According to vdW-DF-C09, LaZn3Al [I4mm] (at p = 8 GPa) has a density of electronic states g(E) within roughly 0.2 eV on either side of the Fermi level of 0.433 states/eV per atom.
At the HSEsol level, Sc2InS [R-3m] shows a density of electronic states g(E) within roughly 0.2 eV on either side of the Fermi level of 0.374 states/eV per atom, a mean magnitude of the group velocity on the Fermi surface of 4.798 10⁵ m/s, a G_VRH of 51.91 GPa, a modulus of elasticity (Hill average) of 130.0 GPa, a single-crystal elastic constant C11 of 151.7 GPa and a single-crystal elastic constant C12 of 34.27 GPa.
At the DFT-LDA level, Pt5Ag [P-62m] shows a density of electronic states g(E) within roughly 0.2 eV on either side of the Fermi level of 1.595 states/eV per atom.
According to AM05, LiIn7 [Fm-3m] (remark: doubtful) has a density of electronic states g(E) within roughly 0.2 eV on either side of the Fermi level of 0.421 states/eV per atom.
According to r2SCAN+rVV10, Ca2IrAlO6 [C2/m] (on the lattice of Ca2IrGaO6) has a density of electronic states g(E) within roughly 0.2 eV on either side of the Fermi level of 0.323 states/eV per atom, a spin polarisation of the electronic states near the Fermi level of -95.06 % and a largest atomic spin magnetic moment of 1.088 μ_B.
According to HSE06 hybrid DFT, MgIr2Si2 [Pmmn] has a density of electronic states g(E) within roughly 0.2 eV on either side of the Fermi level of 0.237 states/eV per atom.
At the GGA-PBEsol level, NbAu4 [I4/m] shows a density of electronic states g(E) within roughly 0.2 eV on either side of the Fermi level of 0.919 states/eV per atom, a G_VRH of 31.85 GPa, a modulus of elasticity (Hill average) of 90.51 GPa, a single-crystal elastic constant C11 of 224.1 GPa, a single-crystal elastic constant C12 of 176.4 GPa and a single-crystal elastic constant C13 of 173.6 GPa.
According to GGA-PBEsol, ScTiSnN [P-3m1] has a density of electronic states g(E) within roughly 0.2 eV on either side of the Fermi level of 0.474 states/eV per atom, a G_VRH of 86.45 GPa, a modulus of elasticity (Hill average) of 213.1 GPa, a single-crystal elastic constant C11 of 249.2 GPa, a single-crystal elastic constant C12 of 81.89 GPa and a single-crystal elastic constant C13 of 69.21 GPa.
At the rev-vdW-DF2 level, MgPt4PdSb [P4/mmm] (ε_biax = -0.75% in the (001) plane) shows a density of electronic states g(E) within roughly 0.2 eV on either side of the Fermi level of 0.367 states/eV per atom.
According to HSE06 hybrid DFT, Gd2Ni2In [P4/mbm] has a density of electronic states g(E) within roughly 0.2 eV on either side of the Fermi level of 0.429 states/eV per atom, a spin polarisation of the electronic states near the Fermi level of 4.52 % and a largest atomic spin magnetic moment of 7.134 μ_B.
According to GGA-PBEsol, Pd2Pt4Ge3 [Amm2] (-1% [010] uniaxial strain) has a density of electronic states g(E) within roughly 0.2 eV on either side of the Fermi level of 0.225 states/eV per atom, an energy relative to the unstrained structure of 0.429 meV atom⁻¹ and a uniaxial stress σ (positive in tension) of -1.007 GPa.
According to HSE06+D3(BJ), S [I4/mmm] (at 2 GPa) has a density of electronic states g(E) within roughly 0.2 eV on either side of the Fermi level of 0.236 states/eV per atom and a mean magnitude of the group velocity on the Fermi surface of 11.82 10⁵ m/s.
According to DFT-LDA, Fe2InN [P6_3/mmc] has a density of electronic states g(E) within roughly 0.2 eV on either side of the Fermi level of 0.649 states/eV per atom, a spin polarisation of the electronic states near the Fermi level of -17.58 % and a largest atomic spin magnetic moment of 0.785 μ_B.
According to GFN1-xTB (tight binding), WNb2S4Se2 [P3m1] (+4.5% (0001) biaxial strain, out-of-plane dimension fixed) (remark: doubtful: it relaxed to a cell whose proportions differ from the given one's by over 8%) has a density of electronic states g(E) within roughly 0.2 eV on either side of the Fermi level of 1.103 states/eV per atom, an energy relative to the unstrained structure of 34.13 meV atom⁻¹ and an avg. in-plane stress (+ = tension) of 6.245 GPa.
According to WC, antiperovskite Sc3InN has a density of electronic states g(E) within roughly 0.2 eV on either side of the Fermi level of 0.466 states/eV per atom.
According to r2SCAN meta-GGA, Ti2AuAg [Pmma] has a density of electronic states g(E) within roughly 0.2 eV on either side of the Fermi level of 0.523 states/eV per atom.
According to BEEF-vdW, Zr3SSe2Te3 [P3m1] has a density of electronic states g(E) within roughly 0.2 eV on either side of the Fermi level of 0.231 states/eV per atom.
According to GGA-PBEsol, NbV4Rh5 [P4/mmm] has a density of electronic states g(E) within roughly 0.2 eV on either side of the Fermi level of 1.068 states/eV per atom.
At the HSE06 hybrid DFT level, Rh5NiCu4 [P3m1] shows a density of electronic states g(E) within roughly 0.2 eV on either side of the Fermi level of 0.793 states/eV per atom.
At the GGA-PBEsol level, CoAg2Cu2 [I4/mmm] (ε_biax = +2% in the (001) plane) shows a density of electronic states g(E) within roughly 0.2 eV on either side of the Fermi level of 0.747 states/eV per atom, a spin polarisation of the electronic states near the Fermi level of -59.25 %, a largest atomic spin magnetic moment of 1.443 μ_B, an orbital part of the moment on the most strongly magnetic element of 0.103 μ_B, an energy relative to the unstrained structure of 2.132 meV atom⁻¹ and an avg. in-plane stress (+ = tension) of 1.180 GPa.
According to r2SCAN meta-GGA, LaGa2Si2 [P-3m1] (using the LaAl2Si2 cell parameters) has a density of electronic states g(E) within roughly 0.2 eV on either side of the Fermi level of 0.439 states/eV per atom.
According to WC, Y2Ru3Cu [R-3m] (ε_biax = +3.6% in the (0001) plane) has a density of electronic states g(E) within roughly 0.2 eV on either side of the Fermi level of 1.199 states/eV per atom.
At the rev-vdW-DF2 level, CuO [Cmce] (+1.5% shear, axes [010] and [100]) shows a density of electronic states g(E) within roughly 0.2 eV on either side of the Fermi level of 0.764 states/eV per atom, an energy relative to the unstrained structure of 0.223 meV atom⁻¹ and a shear stress of 0.239 GPa.
According to GGA-PBEsol, Ge3Se4 [C2/m] (-1.6% biaxial strain in the (010) plane) has a density of electronic states g(E) within roughly 0.2 eV on either side of the Fermi level of 0.349 states/eV per atom, an energy relative to the unstrained structure of 3.748 meV atom⁻¹ and an avg. in-plane stress (+ = tension) of -1.497 GPa.